According to RPBE//r2SCAN+rVV10, the etch step (*Si)2(*SiCl)SnCl + Cl(g) → (*Si)2SnCl2 + *SiCl• (Cl• breaking the Sn-Si dimer bond, from the Sn side; Sn in place of the reacting Si atom) on Si(100) 2×1 with both atoms of every dimer bearing one Cl (cell area 1.18 nm²) (remark: not checked against measurements; without the halogen atom's spin-orbit coupling) has an adsorption energy of the reactant in the initial state, negative when bound of -0.17 eV. At the RPBE//r2SCAN+rVV10 level, the etch step (*O)2SiF2 + Cl2(g) → (*O)SiClF2 + *OCl (Cl2 breaking the Si-O back bond) on amorphous SiO₂ surface with an F coverage of 4.1 nm⁻² (Si site, starting bonds (Å): F 1.56, F 1.58, O 1.60, O 1.61, cell 1.45 nm²) (remark: not checked against measurements; one patch of a glass that a learned potential made; one site of one small amorphous model; the surface is metastable, as it has a lower form) shows an adsorption energy of the reactant in the initial state, negative when bound of 0.38 eV, a reaction energy referenced to the separated reactants of 1.34 eV and a product energy relative to the isolated reactants, at the most favourable site found of 1.96 eV. At the r2SCAN+rVV10 level, the reaction N-SiH2Cl* + N → N-SiHCl* + NH (hydrogen abstraction by a radical; following N-H* + SiH2Cl2 → N-SiH2Cl* + HCl; the grafted Si is bonded to one NH of the surface) on (0001)-oriented beta-Si₃N₄ with surface concentrations of 6.0 NH₂/nm2 and 6.0 NH/nm2 (simulation cell of area 1.50 nm²) (remark: not checked against measurements; no other adsorption site was searched) shows a pre-reaction adsorption energy (negative = energetically favorable) of -0.11 eV. At the rev-vdW-DF2//r2SCAN+rVV10 level, the reaction H2Se(g) → SeH* + H* (dissociative adsorption) at neighbouring atoms of two dimers in one row (bare Ge and bare Ge) on clean Ge(001)-2x1 (surface supercell of 2.56 nm²) (remark: not checked against measurements) shows a ΔE_ads before reaction (negative if bound) of -0.74 eV and an energy of reaction, from isolated reactants to product of -1.39 eV.